First-principles data

Compound	Symmetry	Case	experiment	Functional	Remark	Result
NiCoRuSi<sub>6</sub>	P3m1	+3% biaxial strain in the (0001) plane, other dimensions held	-	MACE-MPA-0 (machine-learned potential)	-	E<sub>strain</sub> 24.14 meV atom⁻¹; mean in-plane stress σ<sub>∥</sub> (positive = tensile) 8.640 GPa
NbW	Cmmm	at 12 GPa	-	LDA (VWN)	doubtful: the k-mesh, or the interpolation on it, may be too coarse	density of states within about 0.2 eV of the Fermi energy 0.585 states/eV per atom
La<sub>2</sub>SSe<sub>2</sub>	P-6m2	-	-	HSE06@PBE	-	theoretical band-gap energy 1.99 eV
BC<sub>2</sub>N	P222<sub>1</sub>	-	-	GGA-PBEsol	-	average volume per atom 5.8 Å³/atom
SnMg<sub>5</sub>O<sub>6</sub>	C2/m	-	-	SevenNet-0 (machine-learned potential)	-	bulk modulus 135 GPa
NbLiO<sub>3</sub>	Pm-3m	-	NbLiO3 (R3c): smallest direct gap = 4.3 eV (single crystal, 298 K, direct transition)	HSE06@PBE	-	theoretical minimum direct band gap 4.393 eV
TaO<sub>2</sub>	I4<sub>1</sub>/amd	-	-	MACE-MPA-0 (machine-learned potential)	-	total energy with respect to the I41/a structure 11.06 meV atom⁻¹
W<sub>2</sub>Ta<sub>2</sub>CN	P2/m	+1.5% uniaxial strain along [100]	-	r²SCAN	-	average volume per atom 13.0 Å³/atom
ordered Sn<sub>0.4</sub>Ge<sub>0.2</sub>Si<sub>0.4</sub>	R3m	-	-	GGA-PBE	-	unit cell dimension a 4.190 Å; cell parameter along the c axis 53.12 Å; mass density 4.519 g cm⁻³; mean NN distance 2.549 Å
HoIr2Sn2	I4/mmm	on the lattice of HoFe2Sn2	-	GGA-PBEsol	-	magnetization M 0.71 μB per atom
ordered HgSe<sub>0.5</sub>Te<sub>0.5</sub>	P3m1	on the lattice of Cd2SeTe	-	r2SCANh	doubtful: the k-mesh, or the interpolation on it, may be too coarse	theoretical band-gap energy 0.24 eV
NaAg3S2	Fd-3m	-	-	MACE-MPA-0 (machine-learned potential)	-	formation energy from the elements -0.36 eV/atom